Computed values

Task: estimate the optB88-vdW//r²SCAN+rVV10 result for trimethylaluminium adsorbed on a full inhibitor layer of acetic acid (bound by AcOH + OH* → C2H3O2* + H2O; 3.4 per nm²), less one molecule per cell, on amorphous SiO2 with 4.1 OH per nm² (1.45 nm² cell) (remark: not checked against measurements; one patch of a glass that a learned potential made; the slab has a lower form).
Answer: molecular adsorption energy (negative if bound) -1.13 eV

Task: estimate the optB88-vdW//r²SCAN+rVV10 result for Mo(C6H6)2 adsorbed on a full inhibitor layer of acetic acid (bound by AcOH + NH2* → C2H3O2* + NH3; 4.3 per nm²), less one molecule per cell, on amorphous Si3N4 with 4.3 NH2 and 4.3 NH per nm² (1.16 nm² cell) (remark: not checked against measurements; a structure isn't fully relaxed; one patch of a glass that a learned potential made; the slab has a lower form).
Answer: molecular adsorption energy (negative if bound) -1.03 eV

Q: What does rev-vdW-DF2//r²SCAN+rVV10 give for trihydrido(trimethylamine)aluminium adsorbed on a full inhibitor layer of aniline (bound by aniline → C6H6N* + ½ H2; 1.9 per nm²), less one molecule per cell, on bare Ru(0001) (1.57 nm² cell) (remark: not checked against measurements)?
A: The molecular adsorption energy (negative if bound) is -3.73 eV.

Q: What does r²SCAN+rVV10 give for HfCl4 adsorbed on clean Cu(100) surface (1.01 nm² cell)?
A: The molecular adsorption energy (negative if bound) is -1.71 eV.

Task: estimate the HSE06-D3(BJ)//r²SCAN+rVV10 result for (dimethylamino)trimethylsilane adsorbed on monoclinic HfO2(001) after amination to coverages of 3.8 nm⁻² bridging NH2 and 3.8 nm⁻² bridging OH (1.06 nm² cell) (remark: not checked against measurements; the slab has a lower form).
Answer: molecular adsorption energy (negative if bound) -0.86 eV

Q: What does optB88-vdW//r²SCAN+rVV10 give for trichloro(cyclopentadienyl)hafnium adsorbed on clean W(110) surface (1.13 nm² cell) (remark: not checked against measurements; the adsorbed molecule has a nearly broken bond)?
A: The molecular adsorption energy (negative if bound) is -2.74 eV.

Task: estimate the optB88-vdW//r²SCAN+rVV10 result for MoCl5 adsorbed on a full inhibitor layer of pyridine (bound by pyridine → C5H4N* + H*; 3.8 per nm²), less one molecule per cell, on clean (001) surface of C54-TiSi2 (1.57 nm² cell) (remark: not checked against measurements; includes a rearrangement of the surface; the slab has a lower form).
Answer: molecular adsorption energy (negative if bound) -4.12 eV

Task: estimate the rev-vdW-DF2//r²SCAN+rVV10 result for MoO2Cl2 adsorbed on clean Mo(110) surface (1.12 nm² cell) (remark: this method missed its lab check on desorption; a structure isn't fully relaxed; the adsorbed molecule has a nearly broken bond).
Answer: molecular adsorption energy (negative if bound) -4.54 eV